| crystal | space group | case | functional | result |
|---|---|---|---|---|
| ZrHfO4(100) surface | I-4m2 | slab thickness = 8.1 Å | PBEsol | ionization potential 6.8 eV |
| Zn4S3O | Pm-3m | - | PBEsol | volume 14 Å³/atom |
| SnSSe | P3m1 | 2D sheet, number of layers: 2 | r²SCAN+rVV10 | ionization potential 6.3 eV |
| InAlAsSb | Pmm2 | neutral As on the In site, 32-site supercell, all Δμ = 0 relative to the elemental phases | PBE | formation energy 1.2 eV |